Calculated properties

We ran PBEsol on AlAuPdHf (F-43m, cubic) (remark: without LO-TO splitting) and found that its top optical phonon is 219 cm⁻¹.
When Ca4As2HBr (R-3m) is calculated with PBEsol (remark: without LO-TO splitting), the top optical phonon is 665 cm⁻¹.
When MoZr7 (P4/mmm, tetragonal) is calculated with PET-OMAD-S (machine-learned potential) (remark: without LO-TO splitting), the top optical phonon is 186 cm⁻¹.
When SnInMgAs (P4mm, tetragonal) is calculated with PBEsol (remark: without LO-TO splitting), the top optical phonon is 203 cm⁻¹.